| Compound | Symmetry | Functional | Formation enthalpy [eV/atom] |
|---|---|---|---|
| NiCoIrSi6 | Imm2 | DFT (PBEsol) | -0.54 |
| Mn2P2As3BrCl2 | Cm | rev-vdW-DF2 | -0.28 |
| ordered Al0.5Ga0.5N | P-4m2 | r²SCAN+D3(BJ) | -1.17 |
| YInO3 | R32 | MACE-MPA-0+D3(BJ) (machine-learned potential) | -2.75 |